I4/mcm Mo5Ge3(100) on R-3c AlF3(01-12); r2SCAN+rVV10 with HSE06 band edges (remark: this method failed a lab check: a barrier's change between two metals on one substrate); electron barrier 1.76 eV; hole barrier 8.99 eV
platinum(001) coating on Ca-terminated calcium stannate (010); r2SCAN+rVV10 with HSE06 band edges; electron barrier 1.31 eV
Fd-3m TiW(111) [bcc (111)] on P-3m1 CaZn2P2(0001); r2SCAN+rVV10 with HSE06 band edges (remark: this method failed a lab check: a barrier's change between two metals on one substrate); electron barrier 1.00 eV; hole barrier 0.496 eV
P63/mmc Ru(10-10) on Pm-3m Mg3NF3(100); r2SCAN+rVV10 with HSE06 band edges (remark: this method failed a lab check: a barrier's change between two metals on one substrate); electron barrier 2.47 eV; hole barrier 3.02 eV
monolayer tin selenide/AuIn2(111); r2SCAN+rVV10 with HSE06 band edges (remark: this method failed a lab check: a barrier's change between two contacts, against spectra); electron barrier 0.656 eV; hole barrier 0.889 eV
rhombohedral ZnPtF6(01-12) covered by orthorhombic TaNi3(001); r2SCAN+rVV10 with HSE06 band edges (remark: this method failed a lab check: a barrier's change between two metals on one substrate); electron barrier 1.81 eV; hole barrier 2.45 eV
triclinic Fe3Al2Si3(001) covered by hexagonal Nb2AlC(10-10); r2SCAN+rVV10 with HSE06 band edges (remark: this method failed a lab check: a barrier's change between two metals on one substrate); electron barrier 0.793 eV; hole barrier 0.211 eV
tetragonal InGaP2(112) [zincblende (110)] covered by hexagonal LaZn5(10-10); r2SCAN+rVV10 with HSE06 band edges (remark: this method failed a lab check: a barrier's change between two metals on one substrate); electron barrier 0.692 eV; hole barrier 1.09 eV